Computed values

| crystal | space group | case | method | remark | result |
|---|---|---|---|---|---|
| wurtzite CdS | - | point defect Au_{Cd}, 1/18 substitution | r²SCAN | - | lattice constant a 4.139 Å; lattice constant c 6.768 Å; mean distance from the doped site to its 4 nearest neighbours 2.522 Å; change in volume per atom -0.783 % |
| orthorhombic InGaAl4As6 | C222 | - | PET-OMat-S (machine-learned potential) | - | longitudinal speed of sound in a polycrystal 5.136 km/s; transverse speed of sound in a polycrystal 2.942 km/s; elastic Debye temperature 335.1 K |
| rhombohedral InSbTe3 | R3m | - | r2SCAN+D4 | - | density of states within about 0.4 eV of the Fermi level 0.196 states/eV per atom |
| Ni2B | I4/mcm | neutral B-on-Ni antisite, 24-atom cell | GGA-PBEsol | - | density of states within about 0.4 eV of the Fermi level 0.515 states/eV per atom |
| rhombohedral ordered LiCl0.75Br0.25 | R-3m | point defect Cl_{Br}^{×}, 32-atom supercell | r²SCAN | - | theoretical widest gap near the Fermi level 6.154 eV; theoretical gap between filled and empty levels 6.154 eV |
| trigonal TiSn2S4Se2 | P-3m1 | point defect V_{Ti}^{×}, 36-atom simulation cell, with respect to the elemental phases | PET-OMat-S+D3(BJ) (machine-learned potential) | - | formation energy 7.17 eV |
| GeSi8C3 | P3m1 | - | GFN1-xTB (tight binding) | - | density of states within about 0.4 eV of the Fermi level 0.139 states/eV per atom |
| (010) monoclinic Au3In2Bi surface | C2/m | t_film = 5.4 Å | PBEsol+D3(BJ) | - | density of states within about 0.2 eV of the Fermi level 0.486 states/eV per atom |
| (110) cubic Ti surface | Fm-3m | t_film = 11.5 Å | GGA-PBEsol | - | density of states within about 0.2 eV of the Fermi level 1.573 states/eV per atom |
| trigonal ZrMo2O8 | P-3m1 | sheet, number of layers: 1 | HSE06@PBE | - | theoretical band gap 5.11 eV |
| wurtzite AlAs | P6_3mc | - | GGA-PBE | - | lattice constant a 4.047 Å; lattice constant c 6.651 Å |
| monoclinic ZnV2O6 | C2 | neutral vanadium-on-Zn antisite defect, 36-atom simulation cell, with respect to the elemental phases | GGA-PBEsol | - | formation energy -1.88 eV |
| tetragonal ZrHfCN | P4/mmm | point defect V_{N}^{×}, 32-atom supercell | GGA-PBE | - | density of states within about 0.4 eV of the Fermi level 0.226 states/eV per atom |
| D023 ZrAl3 | I4/mmm | (100) surface, 6.0 Å film | DFT-LDA | doubtful: it includes the strain energy of another functional's geometry | surface energy 1.97 J/m2 |
| monoclinic HfSn3Se8 | P2/m | - | GGA-PBE | - | density of states within about 0.4 eV of the Fermi level 0.148 states/eV per atom |
| In3As2Sb | P3m1 | (11-20) surface, 6.6 Å film | GGA-PBE | - | ionization potential 4.68 eV |
| monoclinic ordered Hf0.5Zr0.5SnSe4 | C2 | - | GGA-PBEsol | - | density 5.227 g/cm³; mean distance to the nearest neighbour 2.530 Å; lattice constant a 8.154 Å; lattice constant b 10.88 Å; lattice constant c 8.156 Å; β of the conventional cell 90.01 ° |
| MgZnO2 | P3m1 | Mn substituting for Zn (site 3 of 3), 16.7% Mn | PBE+U | - | net spin moment of the cell 4.996 μB; largest spin moment on one atom 4.552 μB |
| (010) FeB-type YNi surface | - | t_film = 8.1 Å | GGA-PBEsol | - | surface energy 1.44 J/m2 |
| (110) tetragonal NbRh surface | P4/mmm | t_film = 4.0 Å | GGA-PBEsol | - | work function 4.28 eV |
| cubic PdSe2 | Pa-3 | - | r²SCAN | - | density of states within about 0.4 eV of the Fermi level 0.538 states/eV per atom |
| thortveitite-type Cd2As2O7 | C2/m | (110) surface, 5.6 Å film | PBE+D3 | - | electron affinity 5.56 eV |
| (11-20) trigonal ordered In0.5Al0.5P0.5Sb0.5 surface | P3m1 | t_film = 4.3 Å | GGA-PBE | - | ionization potential 5.27 eV |
| (001) cubic Al surface | Fm-3m | t_film = 10.0 Å | GGA-PBE | doubtful | density of states within about 0.2 eV of the Fermi level 0.443 states/eV per atom |
| (001) monoclinic Ta3GeSi5 surface | C2 | t_film = 19.9 Å | PET-OMat-S (machine-learned potential) | - | surface energy 2.01 J/m2 |
| trigonal ordered ZnS0.75Se0.25 | P3m1 | - | r²SCAN | - | lattice constant a 3.854 Å; lattice constant c 12.66 Å |
| (11-20) rhombohedral ordered GaP0.5Sb0.5 surface | R-3m | t_film = 7.4 Å | optB88-vdW | doubtful: it includes the strain energy of another functional's geometry | surface energy 0.64 J/m2 |
| monoclinic ordered Ge0.125Si0.875 | Pm | - | PET-OMat-S (machine-learned potential) | - | volume 20.8 Å³/atom |
| NbW2S6 | - | neutral S-on-W antisite (site 1 of 2) in a sheet, 27-atom cell | GGA-PBEsol | - | density of states within about 0.4 eV of the Fermi level 0.425 states/eV per atom |
| trigonal ordered Sn0.25Si0.25Ge0.5 | P3m1 | point defect Al_{Sn} (next to 4 Ge), 1/8 substitution | PET-OMat-S (machine-learned potential) | - | substitution energy -0.11 eV |
| AlH3 | R-3c | (11-20) surface, 4.4 Å film | GGA-PBEsol | - | ionization potential 6.31 eV |
| trigonal Ta6C2N | P312 | point defect Se_{C} (site 1 of 2), 1/6 substitution | SevenNet-0 (machine-learned potential) | - | substitution energy 1.97 eV |